cubic ZnS, Al_{Zn}
functional: r2SCAN meta-GGA
Q_Bader(Al), q = +1: 2.37 e

α-AlF3(01-12) at its fivefold-coordinated site, top Al atom (originally bonded to 5 F) carrying 3 SCH3 (the surface has 3 F fewer), cell area 1.92 nm²
functional: r2SCAN+rVV10
remark: a state may be metastable
Bader charge of the Al atom: 2.46 e
total ligand charge by Bader partitioning: -2.17 e
outward relaxation of the Al atom: 1.06 Å
shortest aluminum–surface bond length: 1.82 Å
number of bonds still linking the Al atom to the surface: 2